First-principles data

Compound & Space group & Method & Result \\
\hline
GaAlTe$_{3}$ & Pcca & HSE06 & computed minimum direct energy gap 1.97 eV \\
Zn$_{3}$(BO$_{3}$)$_{2}$ (trizinc diborate) & C2 & r2SCAN+U & density ρ 4.56 g/cm3 \\
CaFe$_{2}$S$_{4}$ & C2/c & r²SCAN & volume per atom 22.7 Å³ per atom \\
RbPdCrF6 & F-43m & r2SCAN+U fit to orders & spin-wave bandwidth (total-energy mapping method) 108 meV; Weiss temperature θ from a fit to spin-configuration energies 217 K; magnon stiffness by total-energy mapping analysis 90 meV Å² \\